Simulation summary

- aqueous-phase scission of the silicon–oxygen bond in SiF3-OSi(OH)3 (a molecular model for SiO2) by H3PO4, 4 additional explicit H₂O, etchant at 1 mol L⁻¹, associative reaction path: LC-ωPBE-D3(BJ)/SMD//B3LYP-D4 (remark: this method missed its lab check) Gibbs energy of the third intermediate relative to the separated reactants (adduct, 25 °C) 14.8 kJ/mol, Gibbs energy of the fourth intermediate relative to the separated reactants (adduct, 25 °C) 31.8 kJ/mol, Gibbs energy of the product complex relative to the separated reactants (25 °C) 15.9 kJ/mol
- the aqueous cleavage of the Si-N bond of SiCl(OH)2-NHSiH3 (a cluster model of nitride with leftover Cl) by HO2⁻ (keeping its O-O bond), 3 further explicit waters, etchant at 1 mol/L, associative path: LC-ωPBE-D3(BJ)/SMD//B3LYP-D4 (remark: this method missed its lab check) Gibbs energy of the third intermediate relative to the separated reactants (adduct, 25 °C) 14.2 kJ/mol, Gibbs energy of the fourth transition state relative to the separated reactants (Si-N breaks, 25 °C) 16.8 kJ/mol, Gibbs energy of the product complex relative to the separated reactants (25 °C) -26.5 kJ/mol